We ran LAK on r2SCAN geometries on an O atom (bonded to 2 In and 1 Ga at 1.88 to 2.24 Å) in a-InGaZnO4 (cooling rate 270 K/ps) (pristine, quenched model 1) (remark: such values missed their lab check; a learned potential made the glass; the sign means little, as η is near 1) and found that its NQCC C_Q for ¹⁷O is -2.67 MHz.